Calculated properties

* CoAsS (cobalt sulfarsenide) (P213): MACE-MPA-0 (machine-learned potential) formation energy from the elements -0.44 eV/atom
* SnVNbTi (F-43m): r2SCAN (remark: doubtful) formation energy from the elements -0.27 eV/atom
* Fe2MnSnN (P4/mmm): SOGGA (remark: doubtful: it includes the strain energy of another functional's geometry) formation energy from the elements -0.23 eV/atom
* Ni3Ti (P63/mmc): MACE-MPA-0 (machine-learned potential) formation energy from the elements -0.45 eV/atom; vs observed: Ni3Ti (hexagonal, P63/mmc): formation enthalpy = -139.3 kJ/mol (298 K)
* BaIr2B2 (I4/mmm): r2SCAN formation energy from the elements -0.60 eV/atom
* Sn2TaSSe5 (Cm), sheet, 1-layer slab: PET-OMat-S (machine-learned potential) (remark: doubtful: it includes the strain energy of another functional's geometry) formation energy from the elements -0.48 eV/atom
* NdLa3S4F4 (I4mm): PBEsol formation energy from the elements -3.12 eV/atom
* ordered ScHf1.5Zr1.5N4 (Fmmm): HSE06 (remark: doubtful: it includes the strain energy of another functional's geometry) formation energy from the elements -1.98 eV/atom
* ordered PtSe0.5S1.5 (P-3m1): SCAN+rVV10 formation energy from the elements -0.57 eV/atom
* CuInTlCl2Br2 (Cmcm): PBEsol formation energy from the elements -0.72 eV/atom
* Ta2WGe6 (C222): PBEsol formation energy from the elements -0.20 eV/atom
* RuNbGe (P-6m2): PBEsol formation energy from the elements -0.43 eV/atom
* Co2CsP2 (I4/mmm): HSE06 (remark: doubtful: it includes the strain energy of another functional's geometry) formation energy from the elements -0.35 eV/atom
* Sc2Y3SiTe5 (C2/m): BEEF-vdW (remark: doubtful: it includes the strain energy of another functional's geometry) formation energy from the elements -1.21 eV/atom
* ordered Hg0.25Zn0.75Se (P3m1): HSE06 formation energy from the elements -0.71 eV/atom
* NbTa2Hf9O3 (P-3m1): SevenNet-l3i5 (machine-learned potential) formation energy from the elements -0.82 eV/atom
* Sr3NBi (P63/mmc): N12 (remark: doubtful: it includes the strain energy of another functional's geometry) formation energy from the elements -0.66 eV/atom
* ordered W0.5Mo0.5Te2 (Cmm2): rVV10 formation energy from the elements -0.07 eV/atom
* FeAl3 (iron trialuminide) (P42/mnm): LDA (remark: doubtful: it includes the strain energy of another functional's geometry) formation energy from the elements -0.40 eV/atom; vs observed: FeAl3 (C2/m): formation enthalpy = -112 kJ/mol
* NbTaTi (I4mm): r2SCAN-L (remark: doubtful: it includes the strain energy of another functional's geometry) formation energy from the elements 0.06 eV/atom
* dysprosium aluminate perovskite: r2SCAN (remark: doubtful: it includes the strain energy of another functional's geometry) formation energy from the elements -3.64 eV/atom; vs observed: formation enthalpy = -1794.6 kJ/mol (perovskite, 298 K)
* MnP-type NiSi (Pnma): PBEsol formation energy from the elements -0.59 eV/atom; vs observed: formation enthalpy = -21.41 kcal/mol (298 K)
* Ni5Al (Pmmn): TM (remark: doubtful: it includes the strain energy of another functional's geometry) formation energy from the elements -0.26 eV/atom
* In3PdRh2Zr3 (P-62m): SevenNet-l3i5 (machine-learned potential) formation energy from the elements -0.65 eV/atom